First-principles data

| compound | space group | system | functional | remark | ⁴⁷Ti anisotropic hyperfine coupling b (A∥ = a + 2b) [MHz] |
|---|---|---|---|---|---|
| aluminium nitride | - | substitutional Hf on the Al site paired with substitutional Ti on the Al site, charge +1, spin 1/2, about Cs symmetry, nucleus: Ti with 4 N at 1.94 to 2.08 Å, part of the defect and with the most spin | DD-PBE0 on HSE06 geometries | transition-metal guests' couplings missed their lab check; the orbital term is left out, and may be large | 14.5 |
| rutile titanium(IV) oxide | P4_2/mnm, #136 | substitutional Ga on the Ti site paired with the H interstitial, charge -1, spin 1/2, about C1 symmetry, nucleus: Ti with 6 O at 1.95 to 2.04 Å, with the most spin | DD-PBE0 on HSE06 geometries | hardly checked against measurements for such a metal; the orbital term is left out, and may be large | 10.6 |